Calculated properties

monoclinic KLiSi2O5 (P21) by r²SCAN → density 2.52 g/cm³, energy above competing phases 13 meV/atom, cohesive energy 5.68 eV/atom
CsTi2F7 (P4/mmm) by r²SCAN → density 3.55 g/cm³, energy above competing phases 71 meV/atom, cohesive energy 5.13 eV/atom
tetragonal Ag2SrGeS4 (I-42m) by r2SCAN+rVV10 → density 4.74 g/cm³, energy above competing phases -22 meV/atom, cohesive energy 3.97 eV/atom; vs measured: density = 4.688 g/cm³ (tetragonal, calculated from X-ray cell)
monoclinic Ge4AsPS4 (C2/m) by r2SCAN+rVV10 → density 4.05 g/cm³, energy above competing phases 54 meV/atom, cohesive energy 3.73 eV/atom
triclinic CsCrF4 (P-1) by r2SCAN+U → density 4.05 g/cm³, energy above competing phases 9 meV/atom
monoclinic PtBr4 (P2/c) by r2SCAN+D4 → density 6.07 g/cm³, energy above competing phases 8 meV/atom
orthorhombic LuOCl (Amm2) by r²SCAN → density 6.59 g/cm³, energy above competing phases 96 meV/atom, cohesive energy 6.11 eV/atom
orthorhombic ScPtAl (Pnma) by r²SCAN → density 8.46 g/cm³, energy above competing phases -99 meV/atom, cohesive energy 5.67 eV/atom, states at Fermi level 0.44 per eV per atom
Co3F4 (Fd-3m) by r2SCAN+U → density 4.78 g/cm³, energy above competing phases 504 meV/atom, states at Fermi level 0.38 per eV per atom
rhombohedral Mn2O3 (R-3) by r2SCAN+U → density 5.11 g/cm³, energy above competing phases 22 meV/atom; vs measured: Mn2O3 (bixbyite, Tl2O3 type, Ia-3): density = 5.032 g/cm³ (298 K, X-ray density)
B32 LiZn by PBE → density 4.11 g/cm³, energy above competing phases -70 meV/atom, cohesive energy 1.58 eV/atom, states at Fermi level 0.31 per eV per atom
orthorhombic NiMn2P3O9F3 (P212121) by r2SCAN+rVV10 → density 3.62 g/cm³, energy above competing phases 37 meV/atom, cohesive energy 5.17 eV/atom
LaTh6Au3 (P63mc) by r²SCAN → density 11.79 g/cm³, energy above competing phases 57 meV/atom, cohesive energy 5.38 eV/atom, states at Fermi level 1.23 per eV per atom
monoclinic Rb2KIrO6 (C2/m), spin-restricted by r²SCAN → density 4.79 g/cm³, cohesive energy 3.76 eV/atom
hexagonal TiPdAl (P-62m) by r²SCAN → density 6.44 g/cm³, cohesive energy 4.80 eV/atom, states at Fermi level 0.27 per eV per atom
monoclinic BaNi3O6 (C2/m) by r2SCAN+U → density 5.22 g/cm³, energy above competing phases 26 meV/atom
orthorhombic CNCl3 (P212121) by r2SCAN+D4 → density 1.88 g/cm³, energy above competing phases 262 meV/atom
hexagonal PtB (P-6m2) by PBE → density 14.50 g/cm³, cohesive energy 5.81 eV/atom, states at Fermi level 0.35 per eV per atom; vs measured: PtB (hexagonal, P63/mmc): density = 17.25 g/cm³ (theoretical density)
monoclinic BaSi3P2S4 (C2) by r2SCAN+rVV10 → density 3.01 g/cm³, cohesive energy 4.54 eV/atom
rhombohedral Ti7C4O6 (R-3m) by r2SCAN+rVV10 → density 4.29 g/cm³, energy above competing phases 151 meV/atom, cohesive energy 6.98 eV/atom, states at Fermi level 0.05 per eV per atom
orthorhombic CsNiPdF5 (Imma) by r2SCAN+rVV10 → density 5.24 g/cm³, energy above competing phases 7 meV/atom, cohesive energy 4.03 eV/atom
cubic Ti4As3 (I-43d) by r²SCAN → density 6.15 g/cm³, cohesive energy 4.90 eV/atom, states at Fermi level 0.837 per eV per atom
tetragonal KCuZnAs4 (I-4m2) by r²SCAN → density 4.69 g/cm³, energy above competing phases 101 meV/atom, cohesive energy 2.73 eV/atom, states at Fermi level 0.22 per eV per atom
TlZrF6 (R-3) by r²SCAN → density 4.82 g/cm³, energy above competing phases 146 meV/atom, cohesive energy 4.78 eV/atom